Computed values

[HSE06 on r²SCAN geometries] amorphous InGaZnO4 cooled from the melt at 3 K/ps, O atom (bonded to 2 In and 1 Ga; 3.07 Å from the defect) at interstitial H (charge +1; as a hydroxyl; nearest metals In at 2.5 Å, In at 2.7 Å, In at 2.7 Å, Zn at 2.7 Å and Ga at 2.7 Å) (remark: such values missed their lab check; a learned potential made the glass): ¹⁷O quadrupole coupling constant (C_Q) = 5.08 MHz